First-principles data

| formula | system | method | remark | result |
|---|---|---|---|---|
| clean (-111)-oriented monoclinic HfO2 surface | C atom (in C9H21O3Ti; bonded to H, O and 2 C; one of 3 alike) of the adsorbed product of the step Ti(OiPr)4 → Ti(OiPr)3* + OiPr*, coverage = 0.76/nm2 | PBEsol ΔSCF on r2SCAN+rVV10 geometries | not checked against measurements; the product may have lower forms | core-level C 1s binding-energy shift (relative to C bonded to H, O and 2 C in gaseous Ti(OiPr)4) -0.01 eV |
| amorphous Al2O3 with 7.2 F per nm² | C atom (bonded to 2 H, C and Ga; one of 2 alike) of intact adsorbed GaEt3, coverage 0.90 per nm² | HSE06 ΔSCF on r2SCAN+rVV10 geometries | not checked against measurements; one small patch, and a learned potential made the glass; the surface is metastable, as it has a lower form; a bond of the surface opens | core-level C 1s binding-energy shift (relative to C bonded to 2 H, C and Ga in gaseous GaEt3) 0.41 eV |